Computed values

## In2AlSb3 in I-4m2, No. 119
HSEsol results
volume per atom: 32 Å^3/atom

## SrCaSbBr in R3m, No. 160
rev-vdW-DF2 results
volume per atom: 34 Å^3/atom